First-principles data

| Compound | Theory | Remark | Result |
|---|---|---|---|
| one Ne atom on free-standing monolayer 1H-WS2 with a vacancy of one W and three of its S neighbours (cut from the upper face) | transition-state theory on HSE06-D3(BJ) on r2SCAN+rVV10 geometries | not checked against measurements; the defect has reconstructed, with an atom moved to another site; rough, by a factor of ten or more; no tunnelling | log10 of the permeation rate per pore in s⁻¹ from the gas at 1 bar and 25 °C -40.4; log10 of the permeation rate per pore in s⁻¹ from the gas at 1 bar and 400 °C -14.4 |
| one S atom on free-standing monolayer h-BN with a four-atom hole (one B and its three neighbours) | transition-state theory on rev-vdW-DF2 on r2SCAN+rVV10 geometries | not checked against measurements; bonds of the sheet break open; only between two bound sites, not for getting free; leaving the opening costs more; rough, by a factor of ten or more; no tunnelling | log_10[k(25 °C)/s⁻¹] for crossing the sheet-penetration barrier from the site where it lands 3.6; log_10[k(400 °C)/s⁻¹] for crossing the sheet-penetration barrier from the site where it lands 8.6 |
| one Cl atom on free-standing graphene bearing a 21.8° tilt boundary built from pentagons and heptagons | transition-state theory on rev-vdW-DF2 on r2SCAN+rVV10 geometries | not checked against measurements; bonds of the sheet break open; a lower site may be missing; the atom probably desorbs more easily than it passes; rough, by a factor of ten or more; no tunnelling | log_10[k(25 °C)/s⁻¹] for crossing the sheet-penetration barrier from the site where it lands -128.5; log_10[k(400 °C)/s⁻¹] for crossing the sheet-penetration barrier from the site where it lands -50.5 |
| one P atom on free-standing monolayer 1H-MoS2 with two S vacancies, one in each face and as close as they can be | transition-state theory on RPBE-D3(0) on r2SCAN+rVV10 geometries | not checked against measurements; bonds of the sheet break open; only between two bound sites, not for getting free; leaving the opening costs more; rough, by a factor of ten or more; no tunnelling | log_10[k(25 °C)/s⁻¹] for crossing the sheet-penetration barrier from the site where it lands -23.5; log_10[k(400 °C)/s⁻¹] for crossing the sheet-penetration barrier from the site where it lands -3.3 |
| one P atom on free-standing monolayer h-BN with a single B vacancy whose 3 rim atoms are replaced by O | transition-state theory on RPBE-D3(0) on r2SCAN+rVV10 geometries | not checked against measurements; bonds of the sheet break open; the atom probably desorbs more easily than it passes; assumes that the spin changes freely; rough, by a factor of ten or more; no tunnelling | log_10[k(25 °C)/s⁻¹] for crossing the sheet-penetration barrier from the site where it lands -25.2; log_10[k(400 °C)/s⁻¹] for crossing the sheet-penetration barrier from the site where it lands -5.4 |